- Si, Ni_Si defect, charge +1, spin 1/2, about C3v symmetry, nucleus: Ni with 4 Si at 2.28 to 2.29 Å, part of the defect and with the most spin: DD-PBE0 on HSE06 geometries (remark: sensitive to the k-mesh) ∫(ρ↑ − ρ↓) dV over the atom's Voronoi cell 0.273 electrons
- LaF₃(0001), reaction La(C2H5)2* + F* + Zn(C2H5)2(g) → La(C2H5)3* + ZnF(C2H5)(g) at a top La atom (originally bonded to 9 F), surface unit cell of 1.33 nm²: r²SCAN+rVV10 (remark: not checked against measurements; a state may be metastable) energy change on ligand uptake 3.16 eV
- alpha-quartz SiO₂ (P3₂21, #154), F_O defect, total spin moment of 1 μB in the 0 charge state and 0 μB in the -1 charge state, with a metastable structure in the 0 charge state: DD-r²SCAN (remark: one charge is never the lowest (negative U); it has rearranged away from the named sites; one vibration describes it poorly; such barriers missed their lab check, and real ones can be far lower) classical e⁻ capture barrier (CCD curve crossing, q_initial = 0) 0.29 eV, Marcus barrier height for electron trapping at the defect with charge 0 0.05 eV, nonradiative hole capture barrier in the Marcus approximation, charge state -1 before capture 0.95 eV
- 4H-SiC (P63mc), Na on Si's site, 4H polytype, quasi-cubic (k) Si site, neutral, 3 unpaired electrons, 1e20 defects/cm³, averaged over directions: HSE06 (partly with r²SCAN force constants) + T-matrix and Boltzmann transport (remark: the same calculation in r2SCAN missed its lab check; leaves out scattering by the defect's spin or reorientation; the change in the bonds probably reaches beyond the atoms calculated; from a small supercell, whose images affect the defect strongly) lattice contribution to the thermal conductivity at 200 K 294 W/(m K), lattice contribution to the thermal conductivity at 400 K 137 W/(m K), lattice contribution to the thermal conductivity at 600 K 95.0 W/(m K)
- a-InGaZnO₄ (cooling rate 270 K/ps), Ga atom (neighbours O at 1.86, 1.90, 1.95 and 1.99 Å; H at 1.72 Å; nearest metal Ga at 3.00 Å; 1.72 Å from the defect) at an O vacancy holding two H (charge +2; as one H on metal and a hydroxyl; the missing O was bonded to 2 In and 2 Ga; nearest metals Ga at 1.8 Å, In at 2.0 Å, Ga at 2.4 Å, In at 2.6 Å and In at 3.7 Å): HSE06 on r²SCAN geometries (remark: such values missed their lab check; a learned potential made the glass) ⁷¹Ga quadrupole coupling constant (C_Q) 16.1 MHz, EFG tensor asymmetry 0.55
- cleavage of H from the cyclic adsorbate cyclo[C(CH(CH₃)₂)CH₂CH₂CH(CH₃)CH₂CH₂]*, leaving cyclo[C(CH(CH₃)₂)CH₂CH₂CH(CH₃)CH₂CH]* and H*, on Ru(101̄1): harmonic transition-state theory on rev-vdW-DF2 (remark: this method missed its lab check on barriers) log10 of the forward rate constant in s⁻¹ at 200 °C 13.0, log10 of the forward rate constant in s⁻¹ at 300 °C 13.1, log10 of the forward rate constant in s⁻¹ at 400 °C 13.1, log10 of the reverse reaction rate per site in s⁻¹ at unit coverages and 300 °C 5.6
- layered Ruddlesden-Popper perovskite Ca₂HfO₄, Pbca (No. 61), (001) film strained biaxially by +2%, axes of the Ruddlesden-Popper aristotype cell, a ≤ b: LDA (remark: the same calculation in r2SCAN+rVV10 missed its lab check; r2SCAN+rVV10 missed a lab check of how strain shifts anatase's soft mode) a-axis soft-mode frequency 223 cm^-1, soft-mode frequency (E ∥ b) 223 cm^-1, frequency of the c-polarised soft phonon 179 cm^-1, soft-mode fraction of the ionic dielectric tensor component ε_ion,aa 0.15, b-axis soft-mode contribution normalized to the b-axis ionic dielectric constant 0.15, soft-mode fraction of the ionic dielectric constant along c 0.20
- gaseous Mo(NtBu)Br2⁺, doublet, cation of: dibromo(tert-butylimido)molybdenum: ωB97X-D3(BJ) net Hirshfeld charge on the Mo atom 0.79 e, Hirshfeld charge of the tert-butylimido group 0.20 e, per-atom Br Hirshfeld charge 0.01 e, Hirshfeld spin density on Mo 0.97, Hirshfeld spin population (N_α − N_β) of the tBuN moiety -0.07, Hirshfeld spin on each Br 0.05
- bare Cu(111) slab, reaction Ru(tmm)(CO)3 → Ru(tmm)(CO)2* + CO* (Ru(tmm)(CO)3 = tricarbonyl(trimethylenemethane)ruthenium) at a full inhibitor layer of iodoethane (bound by EtI → C2H5* + I*; 2.7 per nm²), less one molecule per cell,, at a gas pressure of 10 Pa, in a 1.48 nm² simulation cell: transition-state theory on optB88-vdW//r²SCAN+rVV10 (remark: not checked against measurements; the inhibitors move aside, over an unknown barrier; with estimated vibrations) activation energy of the reaction from the adsorbed state, from the local Arrhenius slope at 250 °C 0.55 eV, log10 of the rate constant from the adsorbed state in s⁻¹ at 250 °C 7.7, log10(k_rev/s⁻¹) at 250 °C 7.2, log10 of the forward rate per site in s⁻¹ at 250 °C, ignoring the reverse reaction 1.3
- the gas-phase ion-pair formation e⁻ + WH2F2 → WHF2⁺ + H⁻ + e⁻: B2GP-PLYP-D3(BJ)//ωB97X-D3(BJ) (remark: not checked against measurements; a ground state's spin is unsure) E_th (thermochemical, 0 K) 10.56 eV
- hydrogenated amorphous silicon carbon nitride (SiCN:H) with 39 at.% H (model composition Si₃₆N₂₂C₂₈H₅₄), one Cl2 molecule, at the minimum-energy site of one simulation cell, centre 1.72 Å from the closest atom of the guest-free glass, closest contact Cl···N = 2.32 Å: rev-vdW-DF2 on r²SCAN+rVV10 geometries (remark: not checked against measurements; the glass is a bond-switching model; for the intact gas, which may also react with the glass) E_sol (vs. free gas, < 0 if bound) -0.52 eV
- an adlayer of NH2 on Ni-terminated δ-Ni2Si(100) (axes b < a < c), 1.05 nm² cell: rev-vdW-DF2 (remark: the surface itself rearranges; may be far too high, as forms that rebuild the surface were set aside) φ (coverage 13.4 nm⁻²) 3.04 eV, mean net charge per adsorbate from Bader analysis, coverage 13.4 per nm² -0.62 e
- wz-Al₀.₇₅Sc₀.₂₅N with a cation-site Y concentration of 8.33%, (0001) film, +1% biaxial strain, Al₃₂Sc₁₂Y₄N₄₈ SQS cell, homogeneous polarization switching via the h-BN-like structure: r²SCAN+rVV10 volume per cation at the transition state 21.51 Å^3, c/a ratio in the transition-state geometry 1.362, calculated energy band gap (at the transition state) 1.82 eV
- N₂H₄* + F* → NH₂NH* + HF* step on the (110) surface of Mo: rev-vdW-DF2 (remark: not checked against measurements) reaction energy for separately adsorbed reactants and products 0.43 eV
- tetragonal Hf₀.₅Zr₀.₅O₂ (P42/nmc) whose cation sites are 6.25% La and 6.25% Ga and whose O sites are 3.12% vacant for charge compensation, relaxed lattice parameters and positions (zero stress), one Hf₁₄Zr₁₄La₂Ga₂O₆₂ SQS, no configurational averaging: r²SCAN+rVV10 effective coordination number of Ga 4.0, mean bond distance of Ga to its bonded neighbours 1.880 Å, effective coordination number of O 3.1, mean bond distance of O to its bonded neighbours 2.125 Å
- Mo substituting for S in an isolated 2H-MoS₂ monolayer biaxially stretched by 4%: HSE06 (remark: the spin is unsure; may be a broken-symmetry spin state; such sites, shapes and spins missed their lab check) M_tot (spin only, q = -1) 3 μ_B
- amorphous HfO2 with 6.7 OH per nm², reaction [C5H13O2Si]* + Ru(tmm)(CO)3 → [C5H13O2Si]Ru(tmm)(CO)2* + CO (Ru(tmm)(CO)3 = tricarbonyl(trimethylenemethane)ruthenium) at a full inhibitor layer of trimethoxy(propyl)silane (bound by Si(nPr)(OMe)3 + H* → SiC5H13O2* + CH4O; 2.5 per nm²), 1.19 nm² cell, gas at 10 Pa: transition-state theory on rev-vdW-DF2//r²SCAN+rVV10 (remark: not checked against measurements; one patch of a glass that a learned potential made; with estimated vibrations) log10 of the net rate per site in s⁻¹ at 150 °C, ignoring competing reactions -18.1, log10 of the net rate per site in s⁻¹ at 250 °C, ignoring competing reactions -14.7, log10 of the net rate per site in s⁻¹ at 350 °C, ignoring competing reactions -12.4
- diamond (C), La_C defect, -1 charge state, excluding phonon scattering by free carriers: PBEsol (partly with r²SCAN force constants) + T-matrix and Boltzmann transport (remark: the same calculation in r2SCAN missed its lab check on dopants that give free carriers; from a small supercell, whose images affect the defect strongly) lattice heat conductivity for 1 × 10¹⁷ defects per cubic centimetre at 300 K 2300 W/(m K), κ_L at 300 K with 1 × 10¹⁸ defects/cm³ 2130 W/(m K), 300 K lattice thermal conductivity at a defect density of 1E19 cm-3 1350 W/(m K), lattice thermal conductivity at 300 K for a defect concentration of 1 × 10²⁰ cm⁻³ 379 W/(m K)
- P in-diffusion saddle point at the (111)-oriented Ir surface, 1.7 P atoms/nm², between its most stable site on the surface and that 2.15 to 4.3 Å deep: rev-vdW-DF2 (remark: the saddle leads to a state with a displaced host atom) height of P relative to the top atomic plane of the clean surface 0.43 Å, distance from the phosphorus atom to its nearest iridium neighbor 2.15 Å, Bader charge of the phosphorus atom 0.33 e
- polar orthorhombic ZrO₂ with Ce substituting for 6.25% of the cations, ε = -3% (biaxial), (111) film, Zr₃₀Ce₂O₆₄ SQS supercell, uniform P reversal, oxygen moving across the cation planes via a Pbcm structure: LDA (remark: the same calculation in r2SCAN+rVV10 missed its lab check; real films switch at far lower fields) intrinsic coercive field for forward switching, from the steepest slope of the energy path 13.2 MV/cm, backward intrinsic coercive field (maximum-slope estimate from the switching path) 12.3 MV/cm
- monoclinic ZrO2 (P21/c), Cl on O's site next to interstitial H, charge +2, at a 3-fold site of O, C1 symmetry: RPBE at r²SCAN's lattice d(H–O) at the defect 0.980 Å, d(H···O) from the defect H to the closest acceptor it faces 1.985 Å
- 5-layer stack of WS2 in AbA BcB CaC BcB CbC stacking, sites labeled bottom to top, uppercase for anions and lowercase for cations: LDA (remark: not checked against measurements) a (constrained to the monolayer lattice constant a_ML) 3.131 Å, electrostatic potential difference (vacuum above minus vacuum below) -79.8 mV, out-of-plane 2D polarization (positive upward) -0.707 pC/m
- H–Mn pair (neutral atoms, isolated), lowest-energy state found, with respect to the isolated atoms: scalar-relativistic r²SCAN (remark: not checked against measurements) interaction energy at a separation of 0.25 Å 392.7 eV, interaction energy at a separation of 0.3 Å 261.5 eV, interaction energy at a separation of 0.35 Å 178.3 eV, interaction energy at a separation of 0.4 Å 124.3 eV, interaction energy at a separation of 0.45 Å 88.48 eV, interaction energy at a separation of 0.5 Å 64.24 eV
- a-Al₂O₃ (7.2 OH/nm²), reaction O-[C3H9Si]* + MoO2Cl2 → O-MoOCl2(O[C3H9Si])* at a full inhibitor layer of (diethylamino)trimethylsilane (bound by SiMe3(NEt2) + H* → SiC3H9* + C4H11N; 2.7 per nm²), at a gas pressure of 10 Pa, in a 1.11 nm² simulation cell: transition-state theory on ωB97M-V//r²SCAN+rVV10 (remark: not checked against measurements; one patch of a glass that a learned potential made; the slab has a lower form; with estimated vibrations) log10 of the rate constant from the adsorbed state in s⁻¹ at 400 °C 2.0
- non-crystalline In–Ga–Zn oxide with [In]:[Ga]:[Zn] = 2:2:1, O atom (of a hydroxyl; neighbours Zn at 2.07 Å (which has 4 O), In at 2.22 Å (5 O), In at 2.32 Å (6 O); H at 0.969 Å; 0.97 Å from the defect) at interstitial H (charge -1; as a hydroxyl; nearest metals Zn at 2.4 Å, Zn at 2.5 Å, In at 2.8 Å, In at 2.9 Å and In at 2.9 Å): LAK ΔSCF on r²SCAN geometries (remark: a learned potential made the glass; metals trap two of the electrons, and in HSE06 such forms are almost never as stable as charge +1; includes a lasting rearrangement of the glass; without the cell's charged background, about 0.2 eV higher per unit of positive charge) O 1s core-level binding energy shift relative to the O average in the defect-free film 1.07 eV
- Hf₀.₅Zr₀.₅O₂ (polar orthorhombic, Pca2_1) co-doped with Y on 6.25% and Ti on 3.12% of cation sites, with charge-compensating vacancies on 1.56% of the O sublattice, zero external stress, single Zr₁₅Hf₁₄Y₂TiO₆₃ SQS cell, concerted ferroelectric switching via tetragonal geometry: r²SCAN+rVV10 volume per cation at the transition state 33.67 Å^3, calculated energy band gap (at the transition state) 3.25 eV
- wz-Al₀.₇₅Sc₀.₂₅N with a cation-site Ga concentration of 8.33%, (0001) film, -1% biaxial strain, Al₃₂Sc₁₂Ga₄N₄₈ SQS cell, homogeneous polarization switching via the h-BN-like structure: LDA spontaneous polarization P_s (half the switched charge along c) 124.8 μC/cm2
- SiCl → Si + Cl (gas phase): r²SCAN-D4//ωB97X-D3(BJ) (remark: not checked against measurements) 0 K bond dissociation energy 4.45 eV
- gaseous Hf(OiPr)4: PBE0-D3(BJ) distance from the central Hf to the ligand O atom 1.918 Å, intrinsic atomic orbital partial charge on the central hafnium 1.54 e, q(Hf) of the central atom from Bader analysis 2.68 e
- dissociative electron ionisation of isolated NiCl₂(C₂H₄) (products: NiCl₂, C₂H₄⁺, 2 e⁻): r²SCAN-D4//ωB97X-D3(BJ) (remark: not checked against measurements) E_th (thermochemical, 0 K) 10.82 eV
- β-Si₃N₄(101̄0) slab whose bare face has undergone 2.3 (2 N → 3 O) substitutions per nm², surface unit cell of 1.32 nm²: HSE06//r²SCAN+rVV10 (remark: a rebuilt layer, which a real surface needn't reach) valence band edge of the top half of the slab, referenced to the vacuum level -7.65 eV, LUMO level of the upper half of the slab relative to vacuum -2.91 eV
- TaBr₃ adsorbate on TaSi₂(101̄2), Si-terminated: detailed balance with unit sticking on rev-vdW-DF2 (remark: this method missed its lab check on binding energies; the surface itself rearranges) log10 of the desorption rate constant in s⁻¹ at 200 °C -29.7, log10 of the desorption rate constant in s⁻¹ at 300 °C -21.2, log10 of the desorption rate constant in s⁻¹ at 400 °C -15.3